Simulation summary

r2SCAN+U gives monoclinic VOF2 (Cc) a shear modulus of 49 GPa and a Young's modulus E of 99 GPa.

r2SCAN gives tetragonal YZrSn (I4/mmm) a shear modulus of 41 GPa and a Young's modulus E of 105 GPa.

r2SCAN predicts that rhombohedral Fe4Zn (R-3m) has a shear modulus of 66 GPa and a Young's modulus E of 174 GPa.

r2SCAN predicts that orthorhombic ErFe5Al7 (Imm2) has a shear modulus of 87 GPa and a Young's modulus E of 212 GPa.

r2SCAN predicts that tetragonal Ga4SnSb2Te (I-42m) has a shear modulus of 30 GPa and a Young's modulus E of 75 GPa.

PBEsol gives CsCl-type MgRh (Pm-3m) a shear modulus of 65 GPa and a Young's modulus E of 168 GPa.

r2SCAN+rVV10 gives orthorhombic ErTeI (Pmmn) a shear modulus of 16 GPa and a Young's modulus E of 38 GPa.

r2SCAN gives La5CO4 (Immm) a shear modulus of 64 GPa and a Young's modulus E of 164 GPa.